DFT results

DFT (PBEsol) run on interstitial H at the Σ5(310)[001] STGB in CsCl-type NiAl, 1.29 solute atoms/nm² (remark: not checked against measurements) finished: segregation energy at the most favorable site relative to the corresponding bulk NiAl site, negative if segregating = -0.75 eV